First-principles data

compound & symmetry & system & functional & D(E) averaged from about 0.4 eV below to about 0.4 eV above EF [states/eV per atom] \\
\hline
trigonal MoP & P3m1 & zirconium replacing molybdenum, 1 in 18 & SOGGA & 0.435 \\
rhombohedral AlInTe3 & R3m & germanium replacing aluminum, 1 in 7 & HSEsol & 0.242 \\